Simulation summary

With ωB97X-D3(BJ), we obtain for the gas-phase formation of Sn(C2H5)Cl3 and Al(C2H5)2Cl from SnCl4 and Al(C2H5)3 via ligand exchange a reaction entropy change ΔS at 298 K and a pressure of 1 bar of 18.9 J/(mol K) and a zero-point vibrational energy contribution to the heat of reaction of 4.7 kJ mol⁻¹.
With ωB97X-D3(BJ), we obtain for the gas-phase reaction Hf(CH3)2Cp2 + cyclo[NHSiH2NHSiH2] → Hf(cyclo[NSiH2NHSiH2])(CH3)Cp2 + CH4 (second reactant: a molecular model of a silazane ring of two Si; surface modeled: silicon nitride) (remark: a structure keeps a stray imaginary mode) a reaction entropy change ΔS at 298 K and a pressure of 1 bar of -36.5 J/(mol K) and a zero-point vibrational energy contribution to the heat of reaction of 2.7 kJ mol⁻¹.
With ωB97X-D3(BJ), we obtain for the oxo-transfer reaction MoO2Br2 + CO → MoOBr2 + CO2 in the gas phase a reaction entropy change ΔS at 298 K and a pressure of 1 bar of 15.0 J/(mol K) and a zero-point vibrational energy contribution to the heat of reaction of 6.5 kJ mol⁻¹.
With ωB97X-D3(BJ), we obtain for the gas-phase formation of WO(SiHCl2)Cl3 and HCl from WOCl4 and SiH2Cl2 by silylation a reaction entropy change ΔS at 298 K and a pressure of 1 bar of -8.6 J/(mol K) and a zero-point vibrational energy contribution to the heat of reaction of -5.0 kJ mol⁻¹.
With ωB97X-D3(BJ), we obtain for the gas-phase silylation MoCl5 + SiH4 → Mo(SiH3)Cl4 + HCl a reaction entropy change ΔS at 298 K and a pressure of 1 bar of 14.4 J/(mol K) and a zero-point vibrational energy contribution to the heat of reaction of -1.3 kJ mol⁻¹.
Calculations on the gas-phase abstraction ZrF4 + SiH3 → ZrF3 + SiH3F with ωB97X-D3(BJ) yield a reaction entropy change ΔS at 298 K and a pressure of 1 bar of 12.6 J/(mol K) and a zero-point vibrational energy contribution to the heat of reaction of 8.8 kJ mol⁻¹.
With ωB97X-D3(BJ), we obtain for the insertion SiH2I2(g) + SiCl2(g) → SiH2ISiCl2I(g) a reaction entropy change ΔS at 298 K and a pressure of 1 bar of -163.6 J/(mol K) and a zero-point vibrational energy contribution to the heat of reaction of 5.0 kJ mol⁻¹.
With ωB97X-D3(BJ), we obtain for the gas-phase reaction MoH2Cp2 + B(OH)(OSiH3)2 → MoH(OB(OSiH3)2)Cp2 + H2 (second reactant: a molecular model of boron's hydroxyl; surface modeled: silica) a reaction entropy change ΔS at 298 K and a pressure of 1 bar of -65.8 J/(mol K) and a zero-point vibrational energy contribution to the heat of reaction of -17.9 kJ mol⁻¹.